tetragonal Zn5Au4Ta in P4/mmm by DFT (r2SCAN) => formation energy per atom -0.17 eV per atom
tetragonal Pt2PdTi in P4/mmm by DFT (r2SCAN) => formation energy per atom -0.85 eV per atom